Calculated properties

formula; system; theory; open-circuit longitudinal sound velocity along the c axis [km s⁻¹]
wurtzite-type AlN with magnesium substituted on 12.5% and hafnium on 12.5% of the cation sites; stress-free, Al36Mg6Hf6N48 SQS supercell, one configuration; GGA-PBEsol; 7.94